Calculated properties

Crystal, Symmetry, System, Method, Lattice parameter a [Å], b lattice parameter [Å], Unit cell dimension c [Å], Crystallographic density Dx [g/cm3], Mean nearest-neighbour distance [Å], Smallest first-neighbour distance of nickel [Å]
PdNiSi2, #31, under biaxial strain of -1% in the (100) plane, DFT-PBE, 3.454, 5.380, 5.861, 6.748, 2.353, 2.356